Calculated properties

Compound & Space group & System & Functional & Remark & Result \\
\hline
ordered Si0.5Ge2.5N4 & Cc & S_N center (site 6 of 8), sublattice concentration 1/16 & GGA-PBEsol & - & substitution energy 2.37 eV \\
ordered GeS0.5Se0.5 & P21/m & - & GLLB-SC & - & electron effective mass 0.27 m0 \\
S2 Se4 Sn3 & C2/m & two-dimensional crystal, 1-layer slab & PBE+D3(BJ) & - & electron affinity 5.16 eV \\
RbKH2 & R-3m & neutral H interstitial, 28-atom cell, from the pure elements & r²SCAN+D3(BJ) & doubtful: it includes the strain energy of another functional's geometry & E_form 1.22 eV \\
ordered PbZr0.5Hf0.5O3 & I4/m & - & SevenNet-0 (machine-learned potential) & - & E_f -2.53 eV atom⁻¹ \\
Ru & - & (10-10) slab, thickness t ≈ 12 Å & GGA-PBEsol & - & E_vac − EF 4.93 eV \\
BaLaFe2O6 & Fm-3m & - & GGA-PBE & - & N(E) within ~0.4 eV of EF 0.328 states/eV per atom; DOS spin polarization near EF -45.78 %; highest spin magnetic moment among all atomic sites 2.678 μB \\
nickeline (NiAs) & - & (11-20) surface, film thickness 7.3 Å & GGA-PBE & - & E_vac − EF 4.91 eV \\